clean surface of Al₂O₃ in the amorphous phase, surface Al atom (bonded to 5 O, and to O of the adsorbate; 0.9 Å below the adsorbate-free surface's top heavy atom) beside intact adsorbed acetylacetone (enol), adsorbed at an areal density of 0.90/nm² by HSE06 ΔSCF on r2SCAN+rVV10 geometries (remark: one small patch, and a learned potential made the glass; at best metastable, as a reacted form is lower) -> core-level Al 2p3/2 binding-energy shift (relative to the substrate's own line) 0.24 eV